Computed values

Ga<sub>2</sub>S<sub>3</sub> (space group No. 8), +1.6% strain along [001], no Poisson relaxation | GLLB-SC (remark: doubtful) | directionally averaged hole effective mass (harmonic mean): 1.198 m0
In<sub>2</sub>Se<sub>5</sub> (space group No. 9), uniaxial strain ∥ [100]: -2% | rev-vdW-DF2 | directionally averaged hole effective mass (harmonic mean): 0.972 m0 | energy relative to the unstrained structure: 1.657 meV/atom | uniaxial stress (tension positive): -0.953 GPa
BP (space group P63/mmc), -0.75% biaxial strain in the (0001) plane | rev-vdW-DF2 | directionally averaged hole effective mass (harmonic mean): 0.317 m0 | energy relative to the unstrained structure: 3.039 meV/atom | mean biaxial stress (tension positive): -3.734 GPa
CS<sub>14</sub> (space group No. 166), +3% (0001) biaxial strain | r²SCAN+D3(BJ) | directionally averaged hole effective mass (harmonic mean): 2.428 m0 | energy relative to the unstrained structure: 2.723 meV/atom | mean biaxial stress (tension positive): 0.523 GPa
ScOI (space group No. 12), -2% (100) biaxial strain | DFT (LDA) | directionally averaged hole effective mass (harmonic mean): 0.666 m0
Y<sub>3</sub>In<sub>2</sub>N<sub>5</sub> (space group No. 71) | DFT-PBEsol (remark: doubtful) | directionally averaged hole effective mass (harmonic mean): 0.473 m0
Ac<sub>2</sub>O<sub>3</sub> (space group No. 164), -2% (0001) biaxial strain | DFT-PBEsol | directionally averaged hole effective mass (harmonic mean): 1.126 m0 | energy relative to the unstrained structure: 10.28 meV/atom | mean biaxial stress (tension positive): -4.614 GPa
GeS<sub>2</sub> (space group No. 152) | DFT-PBEsol | directionally averaged hole effective mass (harmonic mean): 0.961 m0 | G<sub>Hill</sub>: 10.06 GPa | E<sub>Hill</sub>: 26.97 GPa | elastic constant C<sub>11</sub>: 35.81 GPa | elastic constant C<sub>12</sub>: 26.73 GPa; vs experimental value: GeS2 (amorphous): shear modulus 8.9 GPa, Young's modulus 20 GPa
Ag2Se (space group Cmcm), on the lattice of Ag2S | OFR2 | directionally averaged hole effective mass (harmonic mean): 0.419 m0; vs experimental value: unstrained Ag2Se (P212121): hole mass 0.54 m_e
Mg<sub>3</sub>BeZn<sub>2</sub>S<sub>6</sub> (space group No. 8) | DFT-PBEsol | directionally averaged hole effective mass (harmonic mean): 0.721 m0
CH3F2NOS (space group P-1), at 0.5 GPa | HSE06+D3(BJ) (remark: doubtful) | directionally averaged hole effective mass (harmonic mean): 6.087 m0
Ag<sub>2</sub>ZnSiO<sub>4</sub> (space group No. 7), +1.6% (001) biaxial strain | DFT-PBEsol (remark: doubtful) | directionally averaged hole effective mass (harmonic mean): 4.060 m0
CdSc<sub>2</sub>S<sub>4</sub> (space group No. 166) | HLE16 | directionally averaged hole effective mass (harmonic mean): 1.293 m0
CH<sub>4</sub> (space group No. 217), at 0.5 GPa | non-SCC DFTB+LJ (tight binding) (remark: doubtful) | directionally averaged hole effective mass (harmonic mean): 9.075 m0
Pb4MnSe2Te3 (space group I4mm) | DFT-PBEsol (remark: not the ground state; doubtful: the gap is so narrow that the bands may be inverted) | directionally averaged hole effective mass (harmonic mean): 0.334 m0
Mg<sub>2</sub>AgAlTe<sub>4</sub> (space group No. 121), -1.5% (100) biaxial strain | r²SCAN+rVV10 | directionally averaged hole effective mass (harmonic mean): 0.468 m0 | energy relative to the unstrained structure: 1.999 meV/atom | mean biaxial stress (tension positive): -0.671 GPa
Cs2KRhCl6 (space group Fm-3m) | DFT-PBEsol | directionally averaged hole effective mass (harmonic mean): 3.559 m0 | median optical transition energy E<sub>med</sub>: 8.213 eV
C<sub>16</sub>H<sub>8</sub>Se<sub>3</sub> (space group No. 19), at the lattice parameters of C<sub>16</sub>H<sub>8</sub>S<sub>3</sub> | r²SCAN+rVV10 | directionally averaged hole effective mass (harmonic mean): 2.890 m0
C<sub>4</sub>H<sub>10</sub>F<sub>4</sub>GeS<sub>2</sub> (space group No. 14) | HSE06+D3(BJ) (remark: doubtful) | directionally averaged hole effective mass (harmonic mean): 8.290 m0
H<sub>2</sub>Ca<sub>2</sub>O<sub>3</sub> (space group No. 164), uniaxial strain ∥ [11-20]: +1.6% | HLE17 (remark: doubtful) | directionally averaged hole effective mass (harmonic mean): 2.055 m0
KTlCdSnTe<sub>4</sub> (space group No. 23) | DFT-r2SCAN | directionally averaged hole effective mass (harmonic mean): 0.664 m0 | G<sub>Hill</sub>: 12.17 GPa | E<sub>Hill</sub>: 30.54 GPa | polycrystalline Poisson's ratio ν (Hill average): 0.255 | speed of sound (longitudinal, polycrystalline): 2.494 km s⁻¹
Mn<sub>2</sub>GeCl<sub>6</sub> (space group No. 162) | TASK | directionally averaged hole effective mass (harmonic mean): 1.347 m0 | maximum local spin moment: 4.546 Bohr magnetons
ordered GeSe<sub>0.25</sub>Te<sub>0.75</sub> (space group No. 6), uniaxial strain ∥ [100]: -1.6% | rev-vdW-DF2 | directionally averaged hole effective mass (harmonic mean): 0.127 m0 | energy relative to the unstrained structure: 0.946 meV/atom | uniaxial stress (tension positive): -0.691 GPa
MgAg<sub>2</sub>TiSe<sub>4</sub> (space group No. 82) | AM05 | directionally averaged hole effective mass (harmonic mean): 0.919 m0
SnPtSe<sub>4</sub> (space group No. 74) | SCAN | directionally averaged hole effective mass (harmonic mean): 0.519 m0
MgCN<sub>2</sub> (space group No. 194) | LAK | directionally averaged hole effective mass (harmonic mean): 1.282 m0
SrGeH<sub>6</sub> (space group No. 225) | DFT-r2SCAN | directionally averaged hole effective mass (harmonic mean): 0.920 m0 | G<sub>Hill</sub>: 12.40 GPa | E<sub>Hill</sub>: 32.41 GPa | elastic constant C<sub>11</sub>: 71.08 GPa | elastic constant C<sub>12</sub>: 6.29 GPa
CdHgZn<sub>2</sub>S<sub>4</sub> (space group No. 6) | DFT-PBEsol (remark: doubtful) | directionally averaged hole effective mass (harmonic mean): 0.287 m0
HfZrPdS<sub>6</sub> (space group No. 1), -1% (010) biaxial strain | WC (remark: doubtful) | directionally averaged hole effective mass (harmonic mean): 1.032 m0
C2H6Cl5TaS (space group Cmc21) | r²SCAN+D3(BJ) (remark: doubtful) | directionally averaged hole effective mass (harmonic mean): 6.702 m0
PAt<sub>3</sub> (space group No. 148), +0.75% (0001) biaxial strain | TASK | directionally averaged hole effective mass (harmonic mean): 0.891 m0
half-Heusler VCoGe | DFT-PBEsol (remark: doubtful) | directionally averaged hole effective mass (harmonic mean): 1.433 m0